Calculated properties

CuBS2 [P21] / r²SCAN / low-frequency dielectric constant: 9.7